Computed values

CuAl2-type Ta2Ni was studied in r2SCAN meta-GGA, where its elastic modulus c11 equals 355 GPa, its elastic modulus c12 equals 200 GPa, its elastic modulus c13 equals 142 GPa, its elastic modulus c33 equals 406 GPa, its elastic modulus c44 equals 103 GPa and its elastic modulus c66 equals 83.3 GPa.
Mg4Pt2Cu [R-3m] was studied in r2SCAN meta-GGA, where its Pt 5d contribution to N(EF) in states per eV per Pt atom equals 0.15 and its Cu 3d contribution to N(EF) in states per eV per Cu atom equals 0.050.
Ga2 La1 Y3 [Pmc21, orthorhombic] was studied in r2SCAN meta-GGA, where its electronic DOS at the Fermi energy equals 0.57 per eV per atom.
Within r2SCAN meta-GGA, Co1 Mn6 Ru1 [Cmmm, orthorhombic] is found to have a mean atomic volume of 13.5 Å³ per atom.